Calculated properties

r2SCAN+rVV10 predicts that a free-standing β-Ga2O3 (010) slab (C2/m phase) with 10 cation layers (reference cell for hkl: 12.2 × 3.0 × 5.8 Å, adsorbate loading per face: 3 NH3 per 69 Å²) (remark: not checked against measurements) has an ECN of cation layer 1 from each surface, averaged over the two sides of 4.3, an ECN of cation layer 2 from each surface, averaged over the two sides of 4.7, an ECN of cation layer 3 from each surface, averaged over the two sides of 4.9, an ECN of cation layer 4 from each surface, averaged over the two sides of 4.9 and an ECN of cation layer 5 from each surface, averaged over the two sides of 4.9.
r2SCAN+rVV10 predicts that a free-standing brookite TiO2(111) slab with 6 cation layers (indexed with a = 9.2 Å, b = 5.4 Å, c = 5.1 Å, no adsorbates) (remark: not checked against measurements) has an ECN of cation layer 1 from each surface, averaged over the two sides of 4.9, an ECN of cation layer 2 from each surface, averaged over the two sides of 5.6 and an ECN of cation layer 3 from each surface, averaged over the two sides of 5.8.
r2SCAN+rVV10 gives a free-standing (110) film of 10 cation layers cut from zinc blende (F-43m) GaN (4.5 × 4.5 × 4.5 Å cell setting, 2×2 lateral supercell, uptake of 3 H2O per 57 Å² of each surface) (remark: not checked against measurements) an ECN of cation layer 1 from each surface, averaged over the two sides of 4.0, an ECN of cation layer 2 from each surface, averaged over the two sides of 4.0, an ECN of cation layer 3 from each surface, averaged over the two sides of 4.0, an ECN of cation layer 4 from each surface, averaged over the two sides of 4.0 and an ECN of cation layer 5 from each surface, averaged over the two sides of 4.0.
r2SCAN+rVV10 gives an isolated slab with 5 metal-atom layers built from bulk Fm-3m ZrO2 in the (111) orientation (per face and per 45 Å² cell: 2 O exchanged, each for 2 F) (remark: not checked against measurements; the film left that phase as it relaxed, and what it became depends on the search) an ECN of cation layer 1 from each surface, averaged over the two sides of 5.5, an ECN of cation layer 2 from each surface, averaged over the two sides of 6.1 and an ECN of cation layer 3 from each surface, averaged over the two sides of 6.2.